Simulation summary

Crystal, Space group, System, Method, Calculated energy of the lowest optically active exciton (with Eg from G0W0) [eV]
Li2(BF4)(BH4), P-4, gap: G0W0, "the Bethe-Salpeter equation (on r²SCAN's bands, from G0W0's gap)", 9.33
BaSiN2, Cmce, gap: G0W0, "the Bethe-Salpeter equation (on r²SCAN's bands, from G0W0's gap)", 4.57
ZnScGaO4, R3m, gap: G0W0, "the Bethe-Salpeter equation (on r²SCAN's bands, from G0W0's gap)", 4.46
Zn2Se4O9, C2, gap: G0W0, "the Bethe-Salpeter equation (on r²SCAN's bands, from G0W0's gap)", 2.93